Calculated properties

- Fe3CrP4 (Pm, no. 6): r²SCAN elastic modulus c44 140 GPa, elastic modulus c55 150 GPa, elastic modulus c66 155 GPa, elastic modulus c15 -2.9 GPa, elastic modulus c25 -9.8 GPa, elastic modulus c35 -13.5 GPa
- L10 AgAu (P4/mmm): r²SCAN real part ε1 of the complex permittivity for 633 nm light -15, imaginary relative permittivity (2nk) at 633 nm 2.3